DFT results

Calculations on LaHAt2 (space group P63/mmc, no. 194) with r2SCAN+rVV10 yield a layer thickness between outermost nuclei of 4.56 Å, a layer strain when freed of 0.0 %, a layer spacing in the crystal of 8.02 Å and a shortest contact between layers of 4.25 Å.
Calculations on Ti on Al's site in AlN (space group P42/mnm) with r2SCAN with HSE06 band edges yield an emission width at 300 K (hole capture at charge 0) of 0.65 eV.
With r2SCAN, we obtain for the (100) surface of YbSe2 (space group P4/nmm) (ending in YbSe2 over YbSe2) a tensile surface stress averaged over directions of 0.7 N/m.
With HSE06, we obtain for the H(i)–B(C) complex in 4H-carborundum a binding energy (positive if they attract) (B_C(-1) + H_i(+1) → B_C–H_i(0)) of 1.67 eV and a binding energy (positive if they attract) (B_C(-1) + H_i(-1) → B_C–H_i(-2)) of -0.53 eV.
With r2SCAN+rVV10, we obtain for La2NI2Cl (space group C2/m) a nearest neighbours (La–N) of 2.37 Å, a nearest neighbours (La–Cl) of 2.91 Å and a nearest neighbours (La–I) of 3.24 Å.
With r2SCAN, we obtain for the (001) surface of Al2Si2O7 (space group C2/c) (ending in Al over 2 O, from the bulk band edges) an ionization energy of 6.97 eV.
With DD-RSH-CAM, we obtain for Al on Mg's site in Cu2MgSiSe4 (space group Pmn21) a transition level above valence band (+1/0) of 2.39 eV, a transition level below conduction band (+1/0) of 0.52 eV, a transition level above valence band (0/-1) of 2.79 eV and a transition level below conduction band (0/-1) of 0.12 eV.
Calculations on the (11-2) surface of Cu2CdSiSe3S (space group Cm) (ending in Se over Si, from the bulk band edges) with HSE06 yield an ionization energy of 5.70 eV.